Calculated properties

- wurtzite AlN in P63mc, B on Al's site next to Mg on Al's site, charge +1, spin 1, about Cs symmetry, nucleus: Al with 4 N at 1.87 to 1.91 Å, 5.88 Å from the atom with the most spin, mean of 2 alike: hybrid DFT (HSE06) ²⁷Al quadrupolar coupling constant 5.34 MHz, EFG asymmetry parameter η 0.57, ∫(ρ↑ − ρ↓) dV over the atom's Voronoi cell -0.004 electrons, s-projected spin magnetization within the atom's PAW sphere -0.003 electrons, PAW-sphere p spin population of the atom -0.005 electrons, d-orbital spin population in the atom's PAW sphere 0.003 electrons
- extra antimony atom in phosphosilicate glass with a 1:8 P-to-Si ratio, in the +2 charge state, mean over the most stable site of each cell: DFT (r2SCAN) (remark: the glass is a bond-switching model) Bader effective charge of Sb, positive for electron loss 1.50 e, total spin moment of the cell 1 Bohr magnetons
- amorphous In-Ga oxide (In:Ga = 1:2), metal with a share of the trapped electrons at an O vacancy holding one H (charge -1; with two electrons trapped on metals): DFT (r2SCAN) (remark: such values missed their lab check; a learned potential made the glass; some sites aren't minima in HSE06; some sites include a lasting rearrangement of the glass; most sites are probably less stable than at charge +1) average absolute value of e²qQ/h (C_Q) for ⁷¹Ga at 17 such sites occupied by gallium 22.9 MHz, minimum magnitude of C_Q(⁷¹Ga) over 17 such Ga sites 11.8 MHz, max abs(C_Q) of ⁷¹Ga for 17 sites with Ga as that atom 43.7 MHz, 1σ scatter in the magnitude of C_Q(⁷¹Ga) over 17 sites occupied by Ga 9.6 MHz
- borosilicate glass with four B to 15 Si (modelled as Si30B8O72), one N2 molecule, at one cell's lowest site, centred 3.4 Å from the nearest atom of the undisturbed glass, closest contact N to O 3.21 Å, at rest: r²SCAN+rVV10 (remark: the glass is a bond-switching model) QTAIM charge of the molecule -0.01 e, length of the intramolecular bond (r_intra) 1.112 angstrom, maximum displacement magnitude among the glass matrix atoms 0.02 angstrom, E_strain (glass) 0.00 eV
- c-elemental silicon, Mn_{Si}, 1 × 10^20 defects per cm^3, each with charge +1 and 2 unpaired electrons, no phonon scattering by free carriers: HSE06 (partly with r²SCAN force constants) + T-matrix and Boltzmann transport (remark: the same calculation in r2SCAN missed its lab check on dopants that give free carriers; leaves out scattering by the defect's spin or reorientation; from a small supercell, whose images affect the defect strongly) average phonon-defect scattering rate at 1 THz 0.29 ns⁻¹, average phonon-defect scattering rate at 1.5 THz 1.9 ns⁻¹, average phonon-defect scattering rate at 2 THz 13 ns⁻¹, average phonon-defect scattering rate at 3 THz 120 ns⁻¹, average phonon-defect scattering rate at 4 THz 120 ns⁻¹, average phonon-defect scattering rate at 6 THz 120 ns⁻¹
- alpha-quartz SiO2 in P3221, Sn on Si's site next to interstitial Cu, charge +2, spin 1/2, about C1 symmetry, nucleus: O with 2 Si at 1.68 Å and 1 Cu at 1.91 Å, 1.91 Å from the atom with the most spin: PBEsol on HSE06 geometries isotropic part of the ¹⁷O hyperfine tensor -25.2 MHz, anisotropic part b of the ¹⁷O hyperfine interaction (A∥ = a_iso + 2b) -12.2 MHz, ¹⁷O quadrupolar coupling constant CQ 5.38 MHz, ∫(ρ↑ − ρ↓) dV over the atom's Voronoi cell 0.068 electrons
- LaLuO3 (perovskite), P21/c film in (111) orientation, strained -2% along both in-plane directions: DD-PBE0 on r²SCAN+rVV10 geometries (remark: not checked against measurements; 4f levels left out) theoretical band gap 6.90 eV
- aluminium (Al) in Fm-3m, vacancy-mediated migration of Sb, Al-site substitutional–vacancy pair, vacancy also on the Al site: PBEsol on r²SCAN geometries (remark: not checked against measurements) migration energy for three-dimensional diffusion 0.65 eV, highest transition-state energy among the impurity hops, referenced to the ground-state impurity–vacancy complex 0.35 eV, solute–vacancy binding enthalpy at 0 K (positive when the pair is bound) 0.31 eV
- amorphous Ga-Zn oxide (Ga:Zn = 5:1), Ga atom (bonded to 4 O; 2.67 Å from the defect) at an O vacancy holding two H (charge 0; as two H on metals; the missing O was bonded to 2 Ga and 1 Zn; nearest metals Ga at 1.7 Å, Ga at 1.9 Å, Zn at 2.0 Å, Ga at 3.0 Å and Ga at 3.2 Å): HSE06 on r²SCAN geometries (remark: such values missed their lab check; a learned potential made the glass) ⁷¹Ga QCC (C_Q) 18.0 MHz
- Si3H8* + F* → SiH3SiH2SiH2* + HF* on Si-terminated tetragonal WSi2(112) at a precoverage of 14.5 F/nm², periodic surface cell of 1.24 square nanometres: harmonic transition-state theory on RPBE//rev-vdW-DF2 (remark: the surface itself rearranges; the layer rearranges into a lower form than its reference; the layer rearranges into a higher form than its reference, and a lower one may exist; the layer has a lower arrangement that the search missed; may include a further rebuilding of the surface) log10 of the reverse rate constant in s⁻¹ at 300 °C, per site at unit coverages -4.6
- aqueous Al-O scission with H3PO4 as the etching species (AlCl2(H2O)-OAl(OH)2(H2O) cluster for Al2O3), 3 additional explicit water molecules, 1 M etchant, pathway in which the metal first binds the incoming group: r²SCAN-D4/SMD//B3LYP-D4 (remark: this method missed its lab check; the change with temperature is unreliable; the metal has fewer neighbors than in many solids, so may react far more easily than its film; the metal may hold too few waters; ωB97M-V's barriers on metals are below measured ones; forms with a further bridge, which can be much lower, were left out) log10 of the Eyring rate constant per bond (s⁻¹) at 80 °C and 1 M etchant 8.2, log10 of the Eyring rate constant per bond (s⁻¹) at 160 °C and 1 M etchant 8.9
- wurtzite AlN with Mg on 16.7% of the cation sites and Hf on 16.7% of the cation sites, (0001) film at +2% biaxial strain, one quasi-random Al32Mg8Hf8N48 cell, uniform polarization reversal through the layered hexagonal structure: DFT (LDA) (remark: the same calculation in r2SCAN+rVV10 missed its lab check; real films switch at far lower fields) Ec,int from the path's maximum slope, forward direction 12.7 MV/cm, intrinsic coercive field from the maximum slope of the switching path, backward 12.1 MV/cm
- Ni-doped Σ5 (210)[001] symmetric tilt grain boundary in bcc Mo, solute concentration per unit boundary area: 1.13 nm⁻²: DFT-PBEsol (remark: the same calculation in r2SCAN missed its lab check) segregation energy at the most stable site, relative to the most stable site in bulk Mo (negative = bound) -1.49 eV
- Al7InN8 in Cm, Au_{i}, chemically ordered alloy: DFT (r2SCAN) (remark: this charge state isn't settled) shortest Au–N separation, defect charge 0 2.09 angstrom
- interstitial H in amorphous Sn-Zn oxide (Sn:Zn = 1:1), mean over samples, Fermi level at the conduction band minimum, against ½H2: HISS (remark: a learned potential made the glass; not checked against measurements) E_form (q = +1, most stable site) -0.94 eV, formation energy at the most stable site in charge state -1 (hydride only at charge -1) 0.47 eV
- amorphous Al2O3 bearing 7.2 fluorine atoms per square nanometer, C atom (bonded to 3 H and Si; one of 3 alike) of intact adsorbed SiHMe3, surface concentration Γ = 0.90 nm⁻²: r²SCAN ΔSCF on r²SCAN+rVV10 geometries (remark: not checked against measurements; one small patch, and a learned potential made the glass; the surface is metastable, as it has a lower form) core-level C 1s binding-energy shift (relative to C bonded to 3 H and Si in gaseous SiHMe3) 0.40 eV, initial-state part of the C 1s shift (relative to C bonded to 3 H and Si in gaseous SiHMe3) 1.24 eV, final-state (screening) part of the C 1s shift (relative to C bonded to 3 H and Si in gaseous SiHMe3) -0.84 eV
- GaN(0001):Cl (3 Cl per 4 top Ga), ligand transfer Cl* + Hhfac → hfac* + HCl, which hands hfac to a top Ga atom (originally bonded to 3 N and 2 Cl), in-plane supercell area: 1.05 nm2: RPBE//r²SCAN+rVV10 (remark: not checked against measurements; other bonds change too; the polar slab has an unscreened field) overall reaction energy, separated reactants to separated products 2.06 eV, reaction energy to the adsorbed products, referenced to the separated reactants, excluding desorption 3.08 eV
- hafnium diboride (HfB2) in P6/mmm, interstitial C diffusion, rate-limiting transition state for 3D diffusion, C with 2 B and 2 Hf neighbors: DFT (r2SCAN) (remark: rough, from a coarse k-mesh) defect relaxation volume 10.6 Å³
- amorphous mixed oxide of indium, gallium and zinc in the atomic proportions 1:3:2, O atom (bonded to 1 In, 1 Ga and 2 Zn; 3.85 Å from the defect) at interstitial H (charge -1; as H on metal; nearest metals Ga at 1.8 Å, Zn at 1.8 Å, Zn at 2.8 Å, In at 2.9 Å and Ga at 3.1 Å): DFT (r2SCAN) (remark: such values missed their lab check; a learned potential made the glass; usually not the lowest form at this charge) ¹⁷O C_Q 3.67 MHz, EFG asymmetry parameter η 0.67
- amorphous oxide of In and Zn in the atomic ratio 1:2, O atom (bonded to 3 In and 1 Zn at 2.05 to 2.24 Å), defect-free quenched configuration #5: DFT (r2SCAN) (remark: such values missed their lab check; a learned potential made the glass) ¹⁷O C_Q 1.23 MHz, EFG asymmetry parameter η 0.22
- gas-phase abstraction Pt(CH3)2(cod) + F → Pt(cyclo[CH2CH2CHCHCH2CHCHCH])(CH3)2 + HF, cod: 1,5-cyclooctadiene: ωB97M-V//ωB97X-D3(BJ) (remark: this method missed its lab check on transition metals' reaction enthalpies) enthalpy of reaction at 298 K -186.8 kJ/mol, molar Gibbs energy change on reaction at 100 °C and a pressure of 1 bar -198.4 kJ/mol, molar Gibbs energy change on reaction at 200 °C and a pressure of 1 bar -201.6 kJ/mol, molar Gibbs energy change on reaction at 300 °C and a pressure of 1 bar -204.9 kJ/mol, molar Gibbs energy change on reaction at 400 °C and a pressure of 1 bar -208.2 kJ/mol
- carbon-depositing step CH2C* → CH2* + C* on aluminum-terminated Ni2Al3(10-11): harmonic transition-state theory on r²SCAN+rVV10//rev-vdW-DF2 (remark: the same calculation in rev-vdW-DF2 missed its lab check on barriers) base-10 logarithm of the forward reaction rate constant in s⁻¹ at 200 °C -5.5, base-10 logarithm of the forward reaction rate constant in s⁻¹ at 300 °C -2.2, base-10 logarithm of the forward reaction rate constant in s⁻¹ at 400 °C 0.2, log10 of the reverse rate constant in s⁻¹ at 300 °C, per site at unit coverages -6.6
- monoclinic gallium sesquioxide, (Al_{Ga}–V_{O}) defect complex, O site: 3-fold Ga coordination, mean distance 1.91 Å, Ga site: 6-fold O coordination, mean distance 2.00 Å, net moment 1 μB (q = +1) and 0 μB (q = 0), metastable geometry for q = 0: HISS (remark: one charge is never the lowest (negative U); the pair isn't bound at some charges; the host also self-traps holes; such values missed their lab check) Eem for hole capture at q = 0 (vertical, if radiative) 1.35 eV, vertical photoionisation energy for hole release from charge state +1 5.03 eV
- hydroxylated (001) face of monoclinic-phase ZrO2 with bridge-bonded OH at an areal density of 7.5 nm⁻², band of the bend of OH bonded to two Zr (mixed with the rock of CH3 bonded to Si; the lower in wavenumber of 2 such; 3 modes per cell) at the reacting site after the step O-H* + SiMe3(NMe2) → O-SiMe3* + HNMe2, slab model with a cell area of 1.1 nm²: DFT-PBEsol (remark: not checked against measurements; the product may have lower forms; less sure, as it couples to atoms that were held; rough, from few k-points) IR band intensity per simulation cell (sum over both field directions parallel to the surface) 340 km/mol
- Sc-doped Σ3 (111)[1-10] coherent twin grain boundary of fcc Cu, replacing Cu, 1.51 solute atoms per nm²: r²SCAN + Landauer transport (remark: this method missed its lab check on pure metals' clean boundaries; the solute hardly binds there; the solute's site lies off the boundary plane; may not be converged) increase in resistance-area product over the clean boundary 0.124 fΩ m², resistance–area product (RA) 0.149 fΩ m², mean reflection coefficient for electrons 14.3 %, G/A (Landauer) 0.9568 ×10¹⁵ S/m²
- clean Ir(111) surface, band of the symmetric C-H stretch of CH3 bonded to Ga (2 modes per cell) at the reacting site after the step GaMe3 → GaMe2* + Me*, slab model with a cell area of 1.0 nm²: DFT-PBEsol (remark: the product may have lower forms) mean bond length ⟨r⟩ of the stretching bonds 1.102 angstrom
- hafnium zirconate (HfZrO4) in Pc, (Al_{Zr}–F_{O}) defect complex, polar orthorhombic phase, Hf and Zr in alternate (001) planes, charge +1, spin 1/2, on the O site with 2 Hf and 1 Zr at a mean 2.11 Å, about C1 symmetry, nucleus: O with 1 Al at 1.89 Å, 1 Hf at 2.30 Å and 1 Zr at 2.60 Å, with the most spin: r²SCAN on HSE06 geometries (remark: a lower, rearranged state exists) ¹⁷O quadrupolar coupling constant CQ -10.1 MHz, ∫(ρ↑ − ρ↓) dV over the atom's Voronoi cell 0.657 electrons
- InGaZnO4 (amorphous, quench rate = 270 K/ps), metal with a share of the trapped electrons at an O vacancy holding one H (charge -1; with two electrons trapped on metals): LAK on r²SCAN geometries (remark: such values missed their lab check, which had only other elements; a learned potential made the glass; most sites may ionize in a larger cell; some sites aren't minima in HSE06; most sites include a lasting rearrangement of the glass; most sites are probably less stable than at charge +1) 28-site mean of the magnitude of C_Q = eQV_zz/h for In-115 where the atom in question is In 316 MHz, min. absolute ¹¹⁵In QCC (C_Q, 28 In sites) 97 MHz, upper end of the range of ¹¹⁵In C_Q magnitudes at 28 indium sites 573 MHz, site-to-site variation in the absolute ¹¹⁵In quadrupole coupling constant C_Q (1σ, 28 indium sites) 110 MHz, mean absolute nuclear quadrupole coupling constant C_Q of indium-115 across the 10 sites with 3 bonded oxygen neighbours 345 MHz, mean absolute nuclear quadrupole coupling constant C_Q of indium-115 across the 9 sites with 4 bonded oxygen neighbours 271 MHz
- amorphous form of In2O3, O atom (neighbours In at 2.11 Å (which has 6 O), In at 2.11 Å (6 O), In at 2.27 Å (6 O), In at 2.64 Å (6 O)), quenched, defect-free, sample ID 5, 1 eV broadening applied, energy calibrant: measured ZnO peak: r²SCAN with a full core hole (remark: such values missed their lab check; a learned potential made the glass) rising-edge energy at 0.25 Mb in the O K-edge absorption spectrum 531.20 eV, centroid energy of the O K-edge absorption spectrum between 528 and 548 eV 538.13 eV, oxygen K-edge absorption peak energy (1st of 4 peaks) 532.8 eV, O K-edge absorption peak energy (2nd of 4 peaks) 535.7 eV, energy of the 3rd of 4 absorption maxima at the oxygen K edge 539.7 eV, energy of the 4th of 4 peaks in the oxygen K-edge X-ray absorption spectrum 543.5 eV
- freestanding ZrO2 membrane with (001) faces and 6 cation layers, derived from the polar oIII polymorph (Pca2_1), bulk P ∥ c, 1×2 cell, 2 × [OH⁻(ads) on the +P face, H⁺(ads) on the −P face] + 2 Nd_Zr + 1 V_O per 53 Å² cell, central layers doped: one-shot HSE06 on r²SCAN+rVV10 orbitals and geometries (remark: not checked against measurements; includes a rearrangement of a face) Nd dopant solution energy vs. hexagonal Nd2O3 taken in and monoclinic ZrO2 expelled -0.142 eV per Nd
- NH2 adsorbed on Ru(0001) precovered with 1.3 cod per nm², 1.59 nm² cell, cod: 1,5-cyclooctadiene: RPBE//rev-vdW-DF2 (remark: the same calculation in rev-vdW-DF2 missed its lab check on clean surfaces) formation energy relative to NH3(g) and H2(g) -0.03 eV
- the gas-phase reaction HfI4 + SiH3NHSiH3 → Hf(N(SiH3)2)I3 + HI, second reactant: a molecular model of an imide bridge; surface modeled: silicon nitride: ωB97X-D3(BJ) (remark: the new group bends back onto the metal, which a surface may not allow) ΔSr(T = 298 K, P = 1 bar) -19.1 J/(mol K)